adsorbate-free CoSi₂(111) cut to expose an intact Si-Co-Si sandwich layer, surface Co atom (bonded to H and 7 Si; 0.6 Å below the adsorbate-free surface's top heavy atom) beside reacted SiH2(NEt2)2 (split into C8H21N2Si (on Co and Si) and H (on Co)), 0.91 nm⁻² coverage by r2SCAN ΔSCF on r2SCAN+rVV10 geometries (remark: its lab check passed, but had no case like this; its calibration, in a metal, may not carry over; other products may be lower) → core-level Co 2p3/2 binding energy (from the Fermi level, calibrated to one measured line) 778.56 eV